Calculated properties

3C-SiC (F-43m) with Sn on 0.926% of the C sites (4.5×10²⁰ cm⁻³), periodic array of neutral dopants, at the undoped r2SCAN lattice, no spin-orbit coupling | DFT (r2SCAN) (remark: not checked against measurements) | theoretical mean energy of the Sn p level in the gap (above the valence band edge) 0.75 eV | theoretical bottom of the Sn p level in the gap (above the valence band edge) 0.70 eV | theoretical top of the Sn p level in the gap (above the valence band edge) 0.81 eV | filling of the Sn p level in the gap 100 % | share on Sn of the Sn p level in the gap 32 %
hexagonal SiC (4H, P6₃mc) with 1.3×10²¹ Sn atoms/cm³ occupying 2.78% of the C positions, neutral dopant in a periodic supercell, hexagonal site with 4 Si neighbors, undoped r2SCAN lattice parameters, 3m site symmetry, without SOC | DFT (r2SCAN) (remark: not checked against measurements; another form is close in energy, and other methods may prefer it; the valence band edge is ill-defined) | theoretical mean energy of the Sn p level in the gap (above the valence band edge) 0.69 eV | theoretical bottom of the Sn p level in the gap (above the valence band edge) 0.10 eV | theoretical top of the Sn p level in the gap (above the valence band edge) 1.35 eV | filling of the Sn p level in the gap 100 % | share on Sn of the Sn p level in the gap 33 %